Simulation summary

- a-InGaZnO4 (low density, 5.24 g/cc), O atom (bonded to 1 In, 1 Ga and 1 Zn at 1.88 to 2.05 Å), quenched structure 8, no defects: DFT-r2SCAN (remark: such values missed their lab check; a learned potential made the glass) quadrupole coupling C_Q of ¹⁷O 4.94 MHz, field-gradient asymmetry η 0.46